DFT (r2SCAN) run on ScNbNi6 (Pmm2) finished: Re(ε) at 633 nm = 0.80, imaginary permittivity ε″ at 633 nm = 31
DFT (r2SCAN) run on Hf2GaAl6 (C2/m) finished: Re(ε) at 633 nm = -0.03, imaginary permittivity ε″ at 633 nm = 33
DFT (r2SCAN) run on YPdAl2 (Cmcm) finished: Re(ε) at 633 nm = -4.3, imaginary permittivity ε″ at 633 nm = 20
DFT (r2SCAN) run on Ba3SrPd (Pm-3m) finished: Re(ε) at 633 nm = -8.3, imaginary permittivity ε″ at 633 nm = 8.8
DFT (r2SCAN) run on Mn3NiIr4 (Pmmm) finished: Re(ε) at 633 nm = 5.2, imaginary permittivity ε″ at 633 nm = 39
DFT (r2SCAN) run on AgAl2 (Pmmn) finished: Re(ε) at 633 nm = -28, imaginary permittivity ε″ at 633 nm = 22
DFT (r2SCAN) run on Sr2Pd (Pnma) finished: Re(ε) at 633 nm = -6.1, imaginary permittivity ε″ at 633 nm = 8.4
DFT (r2SCAN) run on SrCa2Mg (P4/mmm) finished: Re(ε) at 633 nm = -9.7, imaginary permittivity ε″ at 633 nm = 5.5
DFT (r2SCAN) run on Nb12PdGa3 (Pmmm) finished: Re(ε) at 633 nm = -8.0, imaginary permittivity ε″ at 633 nm = 32
DFT (r2SCAN) run on Sc4GaCSb (Cmcm) finished: Re(ε) at 633 nm = 2.2, imaginary permittivity ε″ at 633 nm = 15
DFT (r2SCAN) run on MnCo (Imma) finished: Re(ε) at 633 nm = 3.8, imaginary permittivity ε″ at 633 nm = 16
DFT (r2SCAN) run on Zr2B3 (Cmcm) finished: Re(ε) at 633 nm = 5.7, imaginary permittivity ε″ at 633 nm = 19
r2SCAN+rVV10 run on Au4Sb2Te3 (C2/m) finished: Re(ε) at 633 nm = -27, imaginary permittivity ε″ at 633 nm = 22
DFT (r2SCAN) run on YRh3Ge2 (P6/mmm) finished: Re(ε) at 633 nm = -5.9, imaginary permittivity ε″ at 633 nm = 22
DFT (r2SCAN) run on BaTl2 (P63/mmc) finished: Re(ε) at 633 nm = -12, imaginary permittivity ε″ at 633 nm = 24
DFT (r2SCAN) run on Ca8Pt2In (C2/m) finished: Re(ε) at 633 nm = -7.8, imaginary permittivity ε″ at 633 nm = 11
DFT (r2SCAN) run on SrZn5 (P6/mmm) finished: Re(ε) at 633 nm = -5.0, imaginary permittivity ε″ at 633 nm = 25
DFT (r2SCAN) run on Y3AgAl3Ge2 (P-62m) finished: Re(ε) at 633 nm = 0.30, imaginary permittivity ε″ at 633 nm = 21
DFT (r2SCAN) run on Y2CuAuAl6 (P4mm) finished: Re(ε) at 633 nm = -0.18, imaginary permittivity ε″ at 633 nm = 28
DFT (r2SCAN) run on Sc3PtAl3Si2 (P-62m) finished: Re(ε) at 633 nm = 11, imaginary permittivity ε″ at 633 nm = 20
DFT (r2SCAN) run on EuFe2Si2 (I4/mmm) finished: Re(ε) at 633 nm = 2.9, imaginary permittivity ε″ at 633 nm = 18
DFT (r2SCAN) run on Mg2Rh3Si (Cmmm) finished: Re(ε) at 633 nm = -2.0, imaginary permittivity ε″ at 633 nm = 18
DFT (r2SCAN) run on YNi4As (Cmmm) finished: Re(ε) at 633 nm = -7.3, imaginary permittivity ε″ at 633 nm = 14
DFT (r2SCAN) run on Pt5Se4 (P21/c) finished: Re(ε) at 633 nm = -2.7, imaginary permittivity ε″ at 633 nm = 19
r2SCAN+rVV10 run on ordered Sc2BiSb0.5As0.5 (P2/m) finished: Re(ε) at 633 nm = 8.8, imaginary permittivity ε″ at 633 nm = 13
DFT (r2SCAN) run on LaMgPt4Al2 (R-3m) finished: Re(ε) at 633 nm = -13, imaginary permittivity ε″ at 633 nm = 21
r2SCAN+rVV10 run on La2CuBi4 (P-4m2) finished: Re(ε) at 633 nm = 4.0, imaginary permittivity ε″ at 633 nm = 11
DFT (r2SCAN) run on Pt2Ga (P63/mmc) finished: Re(ε) at 633 nm = 1.5, imaginary permittivity ε″ at 633 nm = 24
DFT (r2SCAN) run on Sr4Pd3Ga (Pmm2) finished: Re(ε) at 633 nm = -3.5, imaginary permittivity ε″ at 633 nm = 12
DFT (r2SCAN) run on SrMg3Ag2 (C2/m) finished: Re(ε) at 633 nm = -16, imaginary permittivity ε″ at 633 nm = 6.9
DFT (r2SCAN) run on Ni4AgZn5 (P4/mmm) finished: Re(ε) at 633 nm = -8.9, imaginary permittivity ε″ at 633 nm = 12
DFT (r2SCAN) run on Y5MgAu4 (P4/mmm) finished: Re(ε) at 633 nm = -4.0, imaginary permittivity ε″ at 633 nm = 9.0